DFT results

We ran HSE06 on r2SCAN geometries on the recoil ejection of H2O from the surface of α-quartz SiO2(0001) with 9.7 geminal silanols per nm², then modified (added HF: 0.7 per nm²) (kick along the outward normal to the group H2O as a whole, which has no covalent bonds to the surface and whose O lies 0.68 Å below the highest atom, 1.44 nm² cell at 0 K) (remark: not checked against measurements) and found that its unrelaxed removal energy of neutral H2O (all atoms fixed) is 0.68 eV.